Computed values

compound	system	functional	remark	isotropic hyperfine constant a of yttrium-89 [MHz]	A_dip(⁸⁹Y) (A∥ = A_iso + 2A_dip) [MHz]
monoclinic HfO₂	substitutional magnesium impurity at the hafnium site adjacent to a substitutional yttrium impurity at the hafnium site (Mg(Hf)–Y(Hf)), charge 0, spin 1/2, about C1 symmetry, nucleus: Y with 7 O at 2.16 to 2.39 Å, part of the defect, 3.23 Å from the atom with the most spin	HSE06	the isotropic part lacks core polarization	-0.71	-0.81